First-principles data

crystal  space group  system  functional  remark  result
bond-breaking attack of HF with HOAc on the Si–Si bond of the Si model cluster SiH2(SiH3)-SiH3 in water  -  3 additional explicit water molecules, 1 M preassociated etchant, associative pathway  ωB97M-V/C-PCM//B3LYP-D4  this method missed its lab check  G_rel of the reactant complex (RC) at 25 °C, with the infinitely separated reactants set to zero 37.3 kJ mol⁻¹
tetragonal P42/nmc Hf0.5Zr0.5O2 co-doped with Al on 3.12% of cation sites and H on 1.56% of anion sites  -  fully relaxed, single Zr16Hf15AlO63H SQS  r2SCAN+rVV10  -  volume per cation site 33.10 Å³
amorphous SiO2 with 2.1 OSiMe3 and 2.1 OH per nm²  -  C atom (in C5H9N2, which has no bond to the surface; bonded to H, C and N; one of 2 alike) of reacted 1,3-dimethylimidazol-2-ylidene (turned into C5H9N2 (with H from the slab, with no bond to the surface)), coverage 0.69 per nm²  r2SCAN+rVV10  one small patch, and a learned potential made the glass; the surface is metastable, as it has a lower form; other products may be lower  carbon–hydrogen bond length 1.08 angstrom; r(C-C) 1.36 angstrom; carbon–nitrogen bond length 1.38 angstrom; height h above the top non-H atom of the adsorbate-free slab -1.1 angstrom
In-Zn-O in the amorphous phase (In:Zn at. ratio 1:2)  -  O atom (neighbours Zn at 1.91 Å (which has 4 O), Zn at 2.01 Å (5 O), Zn at 2.06 Å (4 O), In at 2.12 Å (6 O)), undefected host, quenched structure no. 7, broadening width 1 eV, energies corrected to reproduce the experimental peak in ZnO  r2SCAN with a full core hole  such values missed their lab check; a learned potential made the glass  X-ray absorption onset E_onset at the O K edge (0.25 Mb criterion) 531.90 eV; absorption-weighted mean photon energy ⟨E⟩ at the O K edge from 528 to 548 eV 538.85 eV; O K-edge NEXAFS peak position (1st of 3) 533.6 eV; photon energy of O K-edge absorption peak 2 of 3 537.2 eV; O K-edge photoabsorption peak location (no. 3 of 3) 546.9 eV
SiH2I2(ads) → SiH2I(ads) + I(ads) on TaSi2(10-12) (Si termination, Br precoverage 7.9 nm⁻²)  -  lateral cell area: 1.53 nm²  harmonic transition-state theory on rev-vdW-DF2  this method missed its lab check on clean surfaces' barriers; the surface itself rearranges; an adsorbed state may be short-lived; it may split as it lands; the layer has a lower arrangement that the search missed; the layer rearranges into a higher form than its reference, and a lower one may exist; may include a further rebuilding of the surface; only an estimate, as no saddle converged  log₁₀ of the forward rate constant k_f (s⁻¹) at 200 °C -13.9; log₁₀ of the forward rate constant k_f (s⁻¹) at 300 °C -9.4; log₁₀ of the forward rate constant k_f (s⁻¹) at 400 °C -6.3
monoclinic zirconium oxide  -  defect pair of a Ca atom occupying a Zr lattice site and a Si atom occupying a Zr lattice site, charge -1, spin 1/2, about C1 symmetry, nucleus: Zr with 7 O at 2.07 to 2.26 Å, 2.26 Å from the atom with the most spin  HSE06 hybrid DFT  this charge is never the stable one; the isotropic part is numerically unsure by about 3 MHz; the isotropic part lacks core polarization  ⁹¹Zr Fermi contact term A_iso 12.1 MHz
As vacancy near the heterointerface of In0.5Ga0.5As grown pseudomorphically on InP(001)  -  0.8 Å into the In0.5Ga0.5As from interface 1, at a site bonded to 1 Ga + 3 In, Fermi level at the VBM of In0.5Ga0.5As, against grey As  r2SCAN meta-GGA  one site in one model; not converged with the cell's size; not checked against measurements  defect formation energy E_f for q = -2 3.98 eV; defect formation energy E_f for q = -3 4.93 eV
RhCl(PF3)2(ads) → RhCl(PF3)(ads) + PF3(ads) on Rh(211)  -  -  RPBE//rev-vdW-DF2  a bond is so stretched that an adsorbate may be little more than its pieces; it probably has a faster way to split; no saddle, as the path falls straight to the products  E_max(proposed path) − E(adsorbed reactant) 0.23 eV
sapphire (aluminium oxide)  -  defect pair of a Ca atom occupying an Al lattice site and a Hf atom occupying an Al lattice site, charge +2, spin 1, about C1 symmetry, nucleus: O with 3 Al at 1.87 to 1.94 Å, 1 O at 2.13 Å and 1 Ca at 2.14 Å, 5.83 Å from the atom with the most spin  HSE06 hybrid DFT  -  ¹⁷O A_iso -34.3 MHz; electron–nuclear dipolar coupling constant T for ¹⁷O (A∥ = A_iso + 2T) -36.7 MHz; ¹⁷O nuclear quadrupole coupling e²Qq/h -6.96 MHz; EFG asymmetry parameter η 0.28; net unpaired spin inside the atomic Voronoi polyhedron 0.440 electrons; s-projected spin magnetization within the atom's PAW sphere 0.011 electrons
CH3CH(CH3)NCHCHNC(CH3)CH3(ads) → CH3CH(CH3)NCHCHNC(CH2)CH3(ads) + H(ads) on NiSi(010) (Ni/Si termination, b < a < c)  -  -  RPBE//rev-vdW-DF2  may include a sideways shift of the top layer, which this method favours  activation energy from the adsorbed reactant 0.99 eV
Al(C2H5)3F* + ZrF3* → Al(C2H5)2F* + Zr(C2H5)F3* on the Al-terminated (110) surface of D0₂₃ ZrAl3  -  -  rev-vdW-DF2  this method missed its lab check; the path's real top is probably higher; only an estimate, as no saddle converged  barrier height from the separately adsorbed reactants 0.14 eV
gaseous AuMe(NH3)  -  name: ammine(methyl)gold  G0W0@ωB97X-D3(BJ)//ωB97X-D3(BJ)  not checked against measurements  binding energy of occupied level 1 counted down from the HOMO, degenerate levels counted once 8.3 eV; binding energy of occupied level 2 counted down from the HOMO, degenerate levels counted once 9.8 eV; binding energy of occupied level 3 counted down from the HOMO, degenerate levels counted once 10.3 eV; binding energy of occupied level 4 counted down from the HOMO, degenerate levels counted once 12.9 eV; binding energy of occupied level 5 counted down from the HOMO, degenerate levels counted once 14.5 eV; binding energy of occupied level 6 counted down from the HOMO, degenerate levels counted once 18.4 eV
4H-SiC  P63mc  Mg on Si's site next to interstitial C, on the quasi-cubic site of Si, net spin 0 μB at charge +2 and 1 μB at charge +1, in a metastable form at charge +2  HISS  it has rearranged away from the named sites; the same atoms are lower as another defect; such barriers missed their lab check, and real ones can be far lower  classical barrier to hole trapping by the defect in charge state +1, from configuration-coordinate curves 0.00 eV; E_b (Marcus), hole capture, q = +1 0.00 eV
single niobium adatom at a close-packed step of Cu(100)  -  -  transition-state theory on r2SCAN+rVV10  this method missed its lab check on barriers; the adatom is metastable, as it's lower once it enters or rearranges the surface; functionals disagree on its spin  step-down hop rate per path at 25 °C 2.5e-07 s⁻¹; step-down hop rate per path at 100 °C 0.0018 s⁻¹; step-down hop rate per path at 250 °C 44 s⁻¹; step-down hop rate per path at 400 °C 12000 s⁻¹
near-interface Si_C defect in SiO2/4H-SiC(11-20)  -  0.5 Å into the 4H-SiC from interface 1, at a site bonded to 4 Si, Fermi level at the VBM of 4H-SiC, against Si and graphite  HISS  one site in one model; not checked against measurements  defect formation energy E_f for q = +2 1.62 eV; defect formation energy E_f for q = 0 3.76 eV
cubic SrTiO3 (Pm-3m) with Sb on 6.25% of the Ti sites (1.0×10²¹ cm⁻³)  -  periodic array of neutral dopants, at the undoped r2SCAN lattice, no spin-orbit coupling  TASK on r2SCAN geometries  the same calculation in HSE06 missed its lab check; forms that distort the whole host were lower  computed doping-induced band gap change between the host-like band edges 0.202 eV
Si3Ge (P-4m2) doped with 1.9×10²⁰ cm⁻³ phosphorus (0.521% of the Si sites)  -  ordered alloy, neutral-dopant supercell, site adjacent to 4 Si atoms, cell held at the pristine r2SCAN lattice, -42m point symmetry at the site, spin-orbit coupling omitted  LAK on r2SCAN geometries  not checked against measurements; another form is close in energy, and other methods may prefer it  number of delocalised electrons contributed per dopant 1
inward diffusion of O at the Si-terminated (021) facet of C49-TiSi2  -  axes a < c < b, 1.2 O atoms/nm², from its most stable site up to 2.37 Å deep to that 2.37 to 4.73 Å deep  RPBE + harmonic transition-state theory on rescaled rev-vdW-DF2 geometries and vibrations  not checked against measurements; the real surface would probably be partly covered by its own adatoms; metastable, as a structure with a displaced host atom lies lower  decadic logarithm of the 200 °C rate coefficient in s⁻¹ 2.2; decadic logarithm of the 300 °C rate coefficient in s⁻¹ 4.1; decadic logarithm of the 400 °C rate coefficient in s⁻¹ 5.4
third intermediate in the aqueous cleavage of the Si-Si bond of SiH2(OH)-SiH3 (a cluster model of silicon) by HF2⁻ with NH4⁺  -  3 further explicit waters, etchant at 1 mol/L, its parts already together, associative path; at this point: with the bond broken and a new group on the center  ωB97M-V/SMD//B3LYP-D4  -  IAO net charge q(Si) of the central atom 1.45 e; IAO partial charge of the leaving silicon atom -0.23 e
bare (0001)-oriented Ru  -  band of the skeletal bend at CH bonded to two C and Ru (mixed with the bend of CH bonded to two C and Ru; skeletal bend at Ru bonded to two C and 9 Ru; the higher in wavenumber of 2 such; one mode per cell) at the reacting site after the step C5H5* → C5H4* + H* (earlier: Cp is adsorbed alone), A_cell = 1.0 nm²  rev-vdW-DF2  not checked against measurements; the product may have lower forms  surface-normal component of the infrared intensity per cell 0.0 km/mol
polar orthorhombic ZrO2 (space group Pca2_1) with 6.25% of the cations replaced by La and 6.25% by Ta  -  film orientation (001), biaxial strain 0%, one Zr28La2Ta2O64 SQS, switching path: uniform, polar ↔ spacer layer swap  r2SCAN meta-GGA  not checked against measurements  switching barrier E_b 26.3 meV per formula unit; energy difference between the reversed and initial states at fixed dopant positions -4.0 meV per formula unit; spontaneous polarization P_s (half the switched charge along c) 49.1 μC cm⁻²
fully OH-functionalized Si(111), one OH per top-layer atom  -  surface O atom (bonded to H, and to In of the adsorbate; accepting 2 H bonds from O, donating an H bond to O; 1.3 Å above the adsorbate-free surface's top heavy atom) beside reacted InMe3 (split into C2H7InO (with OH from the slab, with no bond to the surface) and CH3 (on Si)), surface coverage 0.87 nm⁻²  r2SCAN+rVV10  an idealized termination; other products may be lower  oxygen–hydrogen bond length 0.97 angstrom; substrate–adsorbate bond distance d(O–In) 2.10 angstrom; length of the shortest hydrogen bond accepted from O (H to acceptor) 1.62 angstrom; H···O distance as donor D in D–H···O 1.84 angstrom
Zr2Al2O7 in the amorphous state  -  reaction Zr-O + H2 → Zr-H + H-O of one molecule with one Zr-O bond, one typical site: 2.21 Å bond, attacked Zr with 7 O neighbors, leaving O with 2 Al and 1 Zr neighbors, angles to the bond 97° and 139°  r2SCAN on r2SCAN+rVV10 geometries  the same calculation in r2SCAN+rVV10 missed its lab check on reaction energies; a learned potential made the glass; other bonds change too; the search is unsure in glasses with a metal; the attacked bond doesn't fully break  energy of reaction from the separated gas molecule and glass, negative when energetically favored 2.14 eV
Al(CH3CH(CH2)CH3)2F adsorbed on Al-terminated Ni2Al3(10-11)  -  -  optB88-vdW//rev-vdW-DF2  the same calculation in rev-vdW-DF2 missed its lab check  surface binding energy of the adsorbate, E_b (negative if bound) -2.32 eV; E_form using solid Al and CH4, HF and H2 gases as references 1.22 eV